CoCu in P-6m2, (11-20) surface, 8.6 Å film by DFT (PBEsol) => DOS within ~0.2 eV of E_F 1.097 states/eV per atom, maximum spin magnetic moment on a single atom 1.854 Bohr magnetons
WNbSi₄ (0 1 0) in P2₁/m, 9.1-Å-thick slab by DFT (PBE) => DOS within ~0.2 eV of E_F 0.570 states/eV per atom